[PBEsol] isolated Pt adatom at the B-type step (triangular microfacet) on Os(0001): energy at the step's foot relative to the terrace = -0.831 eV
[RPBE] isolated Al adatom at the B-type step (triangular microfacet) on Ag(111) (remark: the adatom is metastable, as it's lower once it enters or rearranges the surface): energy at the step's foot relative to the terrace = -0.603 eV
[RPBE] single Al adatom at a close-packed step of Ir(100): energy at the step's foot relative to the terrace = -0.194 eV